First-principles data

## additional F atom in a-WN, in one cell, at the most stable site, with nearby atoms W 2.22, W 2.25, W 2.26, N 2.48 Å away
r2SCAN meta-GGA results
remark: a most stable site has a host atom moved to another place, and a lower one may have been missed; a learned potential made the glass
Bader charge of F: -0.77 e
rough partial volume of F: 1.5 Å³
largest displacement of a host atom (one of N): 2.03 Å

## CaF2 in Fm-3m, Na on Ca's site next to interstitial F, charge 0, atom: F with 2 F at 1.64 to 1.84 Å, 1 Na at 2.18 Å and 1 Ca at 2.30 Å, part of the defect
r2SCAN meta-GGA results
Bader charge of F (ground state): -0.16 e

## (001)-oriented anatase TiO$_2$ after surface hydroxylation (4.7 × 10¹⁴ terminal OH groups/cm²), F atom (bonded to Hf, and to Ti of the surface; one of 3 alike) of intact adsorbed HfF4, coverage 0.78 per nm²
r2SCAN on r2SCAN+rVV10 geometries results
remark: the real surface's full reconstruction is left out
Bader charge of F (ground state): -0.72 e
Bader charge of F (with the core hole, counting its charge): 0.00 e
adsorbate's gain of Bader electrons with the core hole (which overstates the charge transfer): 0.29
range of the initial-state F 1s shifts over the like atoms (highest less lowest): 0.32 eV

## clean Si$_{0.5}$Ge$_{0.5}$(100)-p(2×2) with buckled dimers, F atom (in FN; bonded to N) of reacted NF3 (split into FN (on Ge and Si), F (on Si) and F (on Ge)), coverage 0.82 per nm²
r2SCAN on r2SCAN+rVV10 geometries results
remark: one random arrangement of the alloy; other products may be lower
Bader charge of F (ground state): -0.39 e

## (2×2)-O_fcc/Ir(111) at θ_O = 0.25, F atom (bonded to Ti, and to Ir of the surface; F-Ti 1.93 Å, F-surface Ir 2.14 Å) of intact adsorbed TiF4, coverage 0.98 per nm²
r2SCAN on r2SCAN+rVV10 geometries results
remark: partly dissociated, with a bond stretched by over 18%; a bond of the surface opens
Bader charge of F (ground state): -0.67 e
Bader charge of F (with the core hole, counting its charge): -0.03 e
adsorbate's gain of Bader electrons with the core hole (which overstates the charge transfer): 0.45

## niobium (Nb) in Im$\bar{3}$m, fluorine diffusing interstitially, at the highest saddle for diffusion in three dimensions, F next to 4 Nb
r2SCAN meta-GGA results
Bader charge of F: -0.86 e
Bader volume of F: 8.5 Å³

## an extra F atom in amorphous Ru70Ta30, in one cell, at the highest saddle of the easiest endless path, with nearby atoms Ru 2.06, Ta 2.07, Ru 2.17, Ta 2.61 Å away
r2SCAN meta-GGA results
remark: a learned potential made the glass
Bader charge of F: -0.78 e
rough partial volume of F: 9.8 Å³
largest displacement of a host atom (one of Ta): 0.49 Å

## bare GaN(10-10), F atom (bonded to B, and to Ga of the surface) of intact adsorbed BF3, coverage 1.01 per nm²
r2SCAN on r2SCAN+rVV10 geometries results
remark: partly dissociated, with a bond stretched by over 18%
Bader charge of F (ground state): -0.81 e
Bader charge of F (with the core hole, counting its charge): -0.04 e
adsorbate's gain of Bader electrons with the core hole (which overstates the charge transfer): 0.20